DFT results

Compound, Space group, Theory, Density of states within about 0.4 eV of the Fermi level [states/eV per atom], Energy of mixing from Hf2S2SeTe and Sn2S2SeTe in the Pm structure [meV/atom]
Hf1 S4 Se2 Sn3 Te2, "Cm, no. 8", r2SCAN+D3(BJ), 0.192, 31.52